a-HfO2-coated a-Al2O3, Hf atom (bonded to 5 O at 1.89 to 2.37 Å; 1.7 Å from the defect's centre; 0.5 Å into the amorphous HfO2 from the interface) at an O vacancy (charge 0; 0.5 Å into the amorphous HfO2 from the interface) in a stack by r2SCAN ΔSCF on HSE06 geometries (remark: atoms' shifts narrowly missed their lab check; one small model of the interface; the frozen core made Hf's shifts 21% too large in test molecules) => ΔBE (Hf 4f, same atom, with defect minus without) -1.00 eV
monoclinic HfO2(001) on amorphous SiO2, Hf atom (bonded to 1 H at 1.99 Å and 7 O at 2.07 to 2.39 Å; bonded to the added H; 4.2 Å into the monoclinic HfO2 from the interface) at interstitial H (charge -1; 4.5 Å into the monoclinic HfO2 from the interface) in a stack by HSE06 ΔSCF (remark: atoms' shifts narrowly missed their lab check; one small model of the interface; the frozen core made Hf's shifts 21% too large in test molecules) => ΔBE (Hf 4f, same atom, with defect minus without) -0.54 eV
orthorhombic Hf0.5Zr0.5O2 between W(001) electrodes, Hf atom (bonded to 5 O at 2.05 to 2.27 Å and 1 H at 2.22 Å; bonded to the added H; 2.0 Å into the orthorhombic Hf0.5Zr0.5O2 from the electrode's outer plane that the polarization points towards) at interstitial H (1.4 Å outside the electrode's outer plane that the polarization points towards) in a stack by LAK ΔSCF on r2SCAN geometries (remark: atoms' shifts narrowly missed their lab check; one small model of the interface; without the defect, a final state screened by an electron from the metal, up to 1 eV under the poorly screened one; a final state screened by an electron from the metal, up to 1 eV under the poorly screened one; the frozen core made Hf's shifts 21% too large in test molecules) => ΔBE (Hf 4f, same atom, with defect minus without) 0.18 eV
orthorhombic Hf0.5Zr0.5O2(100)/amorphous SiO2 stack, Hf atom (bonded to 7 O at 2.03 to 2.57 Å; 3.7 Å from the defect's centre; 1.0 Å into the orthorhombic Hf0.5Zr0.5O2 from the interface) at an O vacancy with added 2 H (charge +4; 0.7 Å into the amorphous SiO2 from the interface) in a stack by r2SCAN ΔSCF on HSE06 geometries (remark: atoms' shifts narrowly missed their lab check; one small model of the interface; the alloy is an ordered stand-in; the passivant doesn't stay bonded at the defect; the frozen core made Hf's shifts 21% too large in test molecules) => Hf 4f core-level shift vs. the average line in pristine orthorhombic Hf0.5Zr0.5O2 1.64 eV
a-HfO2-coated a-In3GaZn2O8, Hf atom (bonded to 5 O at 1.90 to 2.12 Å; 2.2 Å from the defect's centre; 1.6 Å into the amorphous HfO2 from the interface) at an O vacancy (charge +2; 0.5 Å into the amorphous In3GaZn2O8 from the interface) in a stack by HSE06 ΔSCF (remark: atoms' shifts narrowly missed their lab check; one small model of the interface; includes a wider rearrangement of the stack; the frozen core made Hf's shifts 21% too large in test molecules) => Hf 4f binding energy shift relative to the average inside the defect-free amorphous HfO2 0.31 eV
metal-insulator-metal stack of monoclinic (010) HfO2 with (001) TiN electrodes, Hf atom (bonded to 4 O at 2.04 to 2.17 Å, 1 C at 2.07 Å and 1 N at 2.32 Å; bonded to the added C; 2.3 Å into the monoclinic HfO2(010) from the electrode's outer plane) at interstitial C (2.1 Å into the monoclinic HfO2(010) from the electrode's outer plane) in a stack by PBEsol ΔSCF on r2SCAN geometries (remark: atoms' shifts narrowly missed their lab check; one small model of the interface; the stack has a lower, rebuilt form; includes a wider rearrangement of the stack; atoms move off their sites; without the defect, a final state screened by an electron from the metal, up to 1 eV under the poorly screened one; the frozen core made Hf's shifts 21% too large in test molecules) => ΔBE (Hf 4f, same atom, with defect minus without) -0.39 eV, Hf 4f binding-energy shift excluding final-state screening, vs. the same atom with no defect -0.65 eV, final-state relaxation contribution to the Hf 4f BE shift vs. the same atom with no defect 0.26 eV
wurtzite aluminum nitride (space group P6_3mc, hexagonal), H–Hf defect pair (H_i–Hf_Al), charge 0, atom: Hf with 1 H at 1.85 Å and 4 N at 2.04 to 2.11 Å, part of the defect by PBEsol ΔSCF on r2SCAN geometries (remark: such values missed their lab check, which had only other elements; the frozen core may make Hf's shifts 10 to 20% too large) => Hf 4f BE shift referenced to the hafnium-on-aluminum defect with charge +1 -0.87 eV
corundum (alumina), vacancy–Hf defect pair (VO–HfAl), charge +1, atom: Hf with 5 O at 1.99 to 2.27 Å, part of the defect by PBEsol ΔSCF on r2SCAN geometries (remark: such values missed their lab check, which had only other elements; the frozen core may make Hf's shifts 10 to 20% too large) => Hf 4f BE shift referenced to the hafnium-on-aluminum defect with charge +1 -0.15 eV